Simulation summary

[HSE] Ca2BN2(N3) (I-4m2, No. 119): calculated Eg = 3.72 eV